{"formula": "monoclinic Cu₂GeO₃", "sg": "Cc, monoclinic", "xc": "HSE", "calculated bandgap energy [eV]": 1.69}
{"formula": "Au3Ge2", "sg": "P-1", "case": "(010) surface, 21.0 Å film", "xc": "vdW-DF3-opt2", "calculated bandgap energy [eV]": 0.00}
{"formula": "tetragonal FeCo₂Pt", "sg": "I4̄m2, tetragonal", "xc": "PBEsol+DMFT", "calculated bandgap energy [eV]": 0.00}
{"formula": "PtSbSe", "sg": "Pmn21", "xc": "HSE", "calculated bandgap energy [eV]": 0.00}
{"formula": "cubic Fe", "sg": "Fm3̄m, cubic", "xc": "AM05", "remark": "doubtful", "calculated bandgap energy [eV]": 0.00, "measured": "Fe (phase not stated): band gap = 0 eV (a metal, no gap)"}
{"formula": "trigonal Co₃AuSn₂", "sg": "P3̄m1, trigonal", "case": "(101̄0) surface, 11.2 Å thick film", "xc": "r²SCAN", "calculated bandgap energy [eV]": 0.00}
{"formula": "triclinic CsRbSe₆", "sg": "P1, triclinic", "xc": "HSEsol", "calculated bandgap energy [eV]": 1.91}
{"formula": "LaAgMoWO8", "sg": "I-4", "xc": "HSE", "calculated bandgap energy [eV]": 4.42}
{"formula": "tetragonal AgCu₅", "sg": "P4/mmm, tetragonal", "case": "(110) surface, 5.6 Å thick film", "xc": "HISS", "calculated bandgap energy [eV]": 0.00}
{"formula": "monoclinic Ti₂MnSe₃S₃", "sg": "Cm, monoclinic", "xc": "GGA-PBEsol", "calculated bandgap energy [eV]": 0.00}
{"formula": "monoclinic Mg₂HfO₄", "sg": "C2/m, monoclinic", "case": "(100) surface, 5.3 Å thick film", "xc": "HSE", "calculated bandgap energy [eV]": 5.49}
{"formula": "cubic RuRhAl₂", "sg": "Fm3̄m, cubic", "xc": "GGA-PBEsol", "calculated bandgap energy [eV]": 0.00}